Simulation summary

When an isolated slab with 5 metal-atom layers built from bulk P42/nmc ZrO2 in the (101) orientation (orientation given for a 3.6 × 3.6 × 5.2 Å bulk cell, each surface carrying 5 adsorbed H2O per 45 Å²) is calculated with r2SCAN+rVV10 (remark: not checked against measurements; some molecules are loosely bound and turn easily; sensitive to the arrangement of H), the mean cation Bader charge Q_B in cation layer 1 from the higher-vacuum-level side is 2.69 e, the mean cation Bader charge Q_B in cation layer 2 from the higher-vacuum-level side is 2.69 e, the mean cation Bader charge Q_B in cation layer 3 from the higher-vacuum-level side is 2.69 e, the mean cation Bader charge Q_B in cation layer 4 from the higher-vacuum-level side is 2.69 e and the mean cation Bader charge Q_B in cation layer 5 from the higher-vacuum-level side is 2.69 e. We ran r2SCAN+rVV10 on an unsupported 7-cation-layer HfO2 (210) slab cleaved from the antipolar Pbca phase (indexing cell: 10.0 × 5.2 × 5.0 Å, adsorbates: none) (remark: not checked against measurements) and found that its mean cation Bader charge Q_B in cation layer 1 from the higher-vacuum-level side is 2.58 e, its mean cation Bader charge Q_B in cation layer 2 from the higher-vacuum-level side is 2.65 e, its mean cation Bader charge Q_B in cation layer 3 from the higher-vacuum-level side is 2.66 e, its mean cation Bader charge Q_B in cation layer 4 from the higher-vacuum-level side is 2.66 e, its mean cation Bader charge Q_B in cation layer 5 from the higher-vacuum-level side is 2.66 e and its mean cation Bader charge Q_B in cation layer 6 from the higher-vacuum-level side is 2.65 e. We ran r2SCAN+rVV10 on a freestanding Hf0.5Zr0.5O2 membrane with (100) faces and 8 cation layers, derived from the centrosymmetric Pbcn polymorph (clean slab, Hf and Zr on alternating planes, indexed to a 4.9 × 5.7 × 5.2 Å bulk cell) (remark: not checked against measurements) and found that its average cation Bader charge in cation layer 1 from the surface (averaged over both surfaces) is 2.56 e, its average cation Bader charge in cation layer 2 from the surface (averaged over both surfaces) is 2.68 e, its average cation Bader charge in cation layer 3 from the surface (averaged over both surfaces) is 2.68 e and its average cation Bader charge in cation layer 4 from the surface (averaged over both surfaces) is 2.68 e.